Compound; Space group; System; Functional; Remark; Work function φ [eV]
Ti4Fe2As3; -; (010)-cut slab, approximately 11 Å in thickness, {10-10}-oriented in the parent hexagonal frame, hafnium in place of the outermost titanium; optPBE-vdW; -; 4.04
Ti3S; Cmcm, orthorhombic; (110) face, film thickness 9.4 Å; HSE12; -; 3.19
CaIrSn; -; (100)-cut slab, thickness t ≈ 11 Å (ordered-cell indices); r2SCAN; -; 3.41
FeCo2Ni4; R3m, rhombohedral; (11-20) face, film thickness 6.1 Å; PBEsol; -; 4.53
LaCu2SnSb; P4/nmm, tetragonal; (110) face, film thickness 4.4 Å; PBEsol; doubtful: the cells may differ in a second way, such as a distortion that only some of them made, so their differences needn't come from the stated change; 4.06
Au4Ag5In; -; (100) film, about 7 Å thick (on the ordered crystal's own axes); vdW-DF-C09; -; 4.41
SrLa2; I4/mmm, tetragonal; (110) face, film thickness 7.9 Å; r2SCAN; -; 2.67
Ta2W9Mo; P-3m1; (10-10) surface, 7.8 Å film; r2SCAN; -; 4.26
NbVC; C2/m, monoclinic; (010) face, film thickness 9.0 Å; r2SCAN; -; 3.38
Ba2Si (dibarium silicide); Pnma, orthorhombic; (001) face, film thickness 5.0 Å; vdW-DF3-opt1; -; 2.17
Hf2As; P-62m, hexagonal; (10-10) face, film thickness 12.5 Å; PBEsol; -; 3.99
quaternary Heusler CrFeCoGe; F-43m; (110) surface, 8.0 Å film; BEEF-vdW; doubtful; 4.77
VW2Cr3; P4/mmm, tetragonal; (101) face, film thickness 11.2 Å; OFR2; -; 3.96
SrPdCuAsSb; P4/nmm, tetragonal; (100) face, film thickness 9.0 Å; r2SCAN; -; 4.09
CaInN; -; (100)-cut slab, ~11 Å thick, indexed on the ordered crystal's axes, outermost In replaced by Ag; PBEsol; -; 3.38
Ge2Si3C5; -; Pb at the Si position (site 2 of 3) in a sheet, substitution level 1/12; LDA; doubtful; 4.73
Ta4W4Mo3; C2/m, monoclinic; (110) face, film thickness 8.9 Å; HSE06; -; 4.64
Yb3Co; Pnma, orthorhombic; (100) face, film thickness 7.1 Å; PBEsol; -; 2.67
PtAg2; P2/m, monoclinic; (001) face, film thickness 12.3 Å; HSE06; -; 4.51
Pb2CdO2I2; -; F at the O position in a sheet, substitution level 1/10; LDA; -; 3.43
LaCoAl; P2_1/c, monoclinic; (001) face, film thickness 10.1 Å; HSE06; -; 3.01
TiMo3; Cmmm, orthorhombic; (100) face, film thickness 9.4 Å; HSE06; -; 3.59
Ba2MgAu; P4/mmm, tetragonal; (110) face, film thickness 5.7 Å; r2SCAN; -; 2.20
YNi2SiP; I4mm, tetragonal; (100) face, film thickness 7.7 Å; PBEsol; -; 4.18
GdCu2Ge2; I4/mmm, tetragonal; (100) face, film thickness 6.0 Å; HSE03; -; 4.23
Zr4NiGa; I422, tetragonal; (100) face, film thickness 6.7 Å; optB88-vdW; -; 2.94
TaIrZn2; I-4m2, tetragonal; (100) face, film thickness 8.3 Å; r2SCAN; -; 4.72
MnNi4Ge; C2/m, monoclinic; (100) face, film thickness 7.5 Å; HSE06; doubtful; 3.95
SrAu2SnSe4; I222, orthorhombic; (100) face, film thickness 10.2 Å; PBEsol; -; 5.57
Pt4Au5; I4/mmm, tetragonal; (110) face, film thickness 18.1 Å; SG4; -; 5.54
TaNbP2; Pc, monoclinic; (010) face, film thickness 9.4 Å; LDA; -; 4.06
TiCoSn; P6_3/mmc, hexagonal; (10-10) face, film thickness 11.4 Å; r2SCAN-L; -; 4.77